2H-MoS2 (space group P63/mmc), Se on S's site next to interstitial H, 2H polytype, at the measured lattice, charge +1 by r2SCAN (remark: such values missed their lab check, which had only other elements) → initial-state chemical shift of the sulfur 2p binding energy for one atom 0.9 Å from the centre of the defect, referenced to the perfect lattice 1.87 eV, mean initial-state Mo 3d binding energy shift of 3 atoms at 2.0 Å from the defect centre, relative to the pristine crystal 0.38 eV, mean initial-state S 2p binding energy shift of 2 atoms at 3.3 Å from the defect centre, relative to the pristine crystal 0.37 eV, mean initial-state S 2p binding energy shift of 2 atoms at 3.4 Å from the defect centre, relative to the pristine crystal 0.37 eV, mean initial-state S 2p binding energy shift of 6 atoms at 3.8 Å from the defect centre, relative to the pristine crystal 0.36 eV, mean initial-state S 2p binding energy shift of 3 atoms at 4.5 Å from the defect centre, relative to the pristine crystal 0.26 eV